Calculated properties

formula & symmetry & functional & result \\
\hline
Ag1 H1 I2 & Pccm & r2SCAN shifted to the HSE06 gap+SOC & refractive index na at 589 nm 2.33; refractive index nb at 589 nm 2.32; refractive index along the c axis at 589 nm 2.07 \\
C15H10O2 & P-1 & r2SCAN+rVV10 shifted to the HSE06 gap & index of refraction at 589 nm for light polarized 42° from the c-axis 1.53; refractive index at 589 nm in a direction 32° from the a axis 2.06; index of refraction at 589 nm for light polarized 50° from the c-axis 2.80 \\
Cr2 Rb2 Se6 Ti1 & C2/m & r2SCAN+rVV10 shifted to the HSE06 gap & refractive index na at 589 nm 2.83; refractive index nb at 589 nm 2.88; refractive index along c* at a wavelength of 589 nm 2.78 \\
Am1 Cl6 Cs1 & R-3m & r2SCAN+rVV10 shifted to the HSE06 gap & real part of the refractive index at 589 nm with the electric field perpendicular to c 2.54; refractive index along the c axis at 589 nm 2.71 \\
C4H7N7O4 & P-1 & r2SCAN+rVV10 shifted to the HSE06 gap & index of refraction at 589 nm for light polarized 24° from the c-axis 1.60; refractive index at 589 nm in a direction 44° from the a axis 1.92; n (λ = 589 nm, E at 48° to b) 2.04 \\
MgMn2(PO4)2 & P-1 & r2SCAN+U shifted to the HSE06 gap & refractive index at 589 nm in a direction 30° from the a axis 1.66; index of refraction at 589 nm for light polarized 17° from the c-axis 1.66; n (λ = 589 nm, E at 13° to b) 1.67 \\
Ba3 O5 Te1 Yb2 & P4/mmm & r2SCAN shifted to the HSE06 gap & real part of the refractive index at 589 nm with the electric field perpendicular to c 2.09; refractive index along the c axis at 589 nm 2.12 \\
Ba1 Cu1 O6 Si2 & I4/mmm & r2SCAN shifted to the HSE06 gap & real part of the refractive index at 589 nm with the electric field perpendicular to c 1.70; refractive index along the c axis at 589 nm 1.66 \\
C10H16Cl2N4O8 & P-1 & r2SCAN+rVV10 shifted to the HSE06 gap & n (λ = 589 nm, E at 45° to b) 1.56; index of refraction at 589 nm for light polarized 43° from the c-axis 1.72; refractive index at 589 nm in a direction 45° from the a axis 1.73 \\
As2 Ge1 Te4 & Pnma & r2SCAN+rVV10 shifted to the HSE06 gap & refractive index na at 589 nm 5.40; refractive index nb at 589 nm 4.48; refractive index along the c axis at 589 nm 5.48 \\
In1 O8 Rb1 W2 & P-3m1 & r2SCAN shifted to the HSE06 gap & real part of the refractive index at 589 nm with the electric field perpendicular to c 1.74; refractive index along the c axis at 589 nm 1.79 \\
Ag1 F12 Sb2 & P-1 & r2SCAN+rVV10 shifted to the HSE06 gap & index of refraction at 589 nm for light polarized 38° from the c-axis 1.49; refractive index at 589 nm in a direction 35° from the a axis 1.58; n (λ = 589 nm, E at 44° to b) 1.60 \\